Computed values

Within DFT (r2SCAN), monoclinic Ba5 O6 Sr1 (C2/m, No. 12) is found to have a compression modulus of 78 GPa.

Cs2Zn2HfSeS4 (C2/c) was studied in DFT (r2SCAN), where its compression modulus equals 31 GPa.

hexagonal Au2 Be1 Mg3 Pt3(10$\bar{1}$0) surface (P$\bar{6}$2m, No. 189) was studied in DFT (r2SCAN), where its E$_{surf}$ equals 1.24 J/m².

Within DFT (r2SCAN), tetragonal B1 Ni6 Pt10 (I4/mmm, No. 139) is found to have a largest local moment of 1.08 μ_B, a spontaneous magnetization of 0.44 T, an abs((N_↑ − N_↓)/(N_↑ + N_↓)) at E$_F$ of 62 % and an energy of the lowest non-ferromagnetic order relative to the ferromagnetic state of 14 meV per magnetic atom.

cubic Ag1 K1 (Fm$\bar{3}$m, No. 225) was studied in r²SCAN+rVV10, where its magnetic moment per atom equals 0.00 μ_B/atom.

Bi2Se2S (Pnma) was studied in DD-r²SCANH with spin-orbit coupling, where its lowest direct band-to-band transition energy minus band gap in DD-r2SCANH equals 0.03 eV.

Within hybrid DFT (HSE06), orthorhombic gadolinium sesquisulfide (Pnma, No. 62) is found to have a magnetic moment per atom of 0.00 μ_B/atom.

Within DFT (r2SCAN), LuUO4 (P4/mmm) is found to have a compression modulus of 216 GPa.

Co3TeO8 (R-3m) was studied in r²SCAN+rVV10, where its mean atomic volume equals 10.5 Å³ per atom.

The (010) surface of Ag2CrO4 (Pnma) (no spin) was studied in DFT (r2SCAN), where its E$_{vac}$ − E$_{VBM}$ equals 6.52 eV.

Within hybrid DFT (HSE06), HgWSe2 (P63/mmc) is found to have a calculated minimum direct energy gap of 0.94 eV and a calculated SOC-corrected band gap of 0.67 eV.

The (110) surface of LiB2PN4 (I-42m) was studied in DFT (r2SCAN), where its E$_{surf}$ equals 1.27 J/m².

trigonal Lu2 S2 Se1 (P3$_1$21, No. 152) was studied in r²SCAN+rVV10, where its formation enthalpy equals -2.23 eV per atom.

orthorhombic antimony sulfobromide (Pnma, No. 62) was studied in derived from HSE06, and from the study of doping limits (r²SCAN+rVV10, against HSE06's band edges), where its energy span from the hole-doping limit to the electron-doping limit equals 1.42 eV.

Within r²SCAN+U, GaCrMo2O8 (Immm) is found to have a compression modulus of 240 GPa.

tetragonal As2 Ga1 In1 (I$\bar{4}$2d, No. 122) was studied in r²SCAN+rVV10, where its density ρ equals 5.51 g/cm3, its energy above the convex hull of competing phases equals 8 meV/atom and its cohesive energy (E$_{coh}$) equals 3.34 eV per atom.

Within DFT (r2SCAN), tetragonal Cl1 Ge2 S1 Y2 (P4/nmm, No. 129) is found to have a shear modulus of 53 GPa and a modulus of elasticity in tension of 130 GPa.

Within DFT (r2SCAN), hexagonal Mg3 S4 Zr1(10$\bar{1}$0) surface (P6$_3$/mmc, No. 194) is found to have an E$_{surf}$ of 0.94 J/m².

Within DFT (r2SCAN), orthorhombic B3 Ba1 Na1 O6 (C222$_1$, No. 20) is found to have a magnetic moment per atom of 0.00 μ_B/atom.

Within DFT (r2SCAN), monoclinic Be31 P1 Te31 Tl1 (Cm, No. 8) is found to have a mean atomic volume of 22.9 Å³ per atom.

tetragonal Fe2 Ga1 Ir4 Li1(100) surface (P4/mmm, No. 123) was studied in DFT (r2SCAN), where its E$_{surf}$ equals 2.30 J/m².

Within hybrid DFT (HSE06), Na2Ti3O7 (P21/m) is found to have a calculated minimum direct energy gap of 4.90 eV, a density ρ of 3.46 g/cm3 and an energy above the convex hull of competing phases of -1 meV/atom. Experiment gives Na2Ti3O7 (P21/m) an optical gap of 3.7 eV (pristine, undoped, UV-vis diffuse reflectance) and a density of 3.507 g/cm³.

orthorhombic Ca5 Ga6 O14 (Cmc2$_1$, No. 36) was studied in hybrid DFT (HSE06), where its calculated minimum direct energy gap equals 4.91 eV.

rhombohedral thallium bismuth sulfide (R$\bar{3}$m, No. 166) was studied in r²SCAN+rVV10, where its density ρ equals 7.41 g/cm3, its energy above the convex hull of competing phases equals -21 meV/atom and its cohesive energy (E$_{coh}$) equals 3.26 eV per atom.